Compound	Space group	Case	Theory	Result
M-type GdTaO4	C2/c	(11-1) surface, ending in O over Gd	DFT-r2SCAN	outward relaxation of surface O atoms relative to the slab center 0.03 Å
Li2ZrF6	P-31m	(10-10) surface, ending in LiF2 over ZrF2	DFT-r2SCAN	outward relaxation of surface F atoms relative to the slab center 0.01 Å; outward relaxation of surface Li atoms relative to the slab center -0.16 Å